* Sn4AlAg3Sr2 (P-4m2), neutral silver-on-tin antisite (site 1 of 3), 30 atoms per supercell, pure elements as reference: BEEF-vdW (remark: doubtful: it includes the strain energy of another functional's geometry) E_f 0.16 eV
* AuTi4SbN2 (P-6m2), neutral antimony vacancy, 32 atoms per supercell, pure elements as reference: PET-MAD-S 1.6 (machine-learned potential) (remark: doubtful: the cell, or its vacuum, may be too small for this result) E_f 0.36 eV
* Ti3Fe8Pt (P3m1), neutral Ti vacancy (next to 12 Fe, 1 Pt and 3 Ti), 36-atom cell, from the pure elements: r2SCAN meta-GGA (remark: doubtful) E_f 3.85 eV
* Ga4ZnCu3Ca2 (P-4m2), neutral gallium vacancy (site 1 of 3), 30 atoms per supercell, pure elements as reference: HSE06 hybrid DFT (remark: doubtful: it includes the strain energy of another functional's geometry) E_f 1.27 eV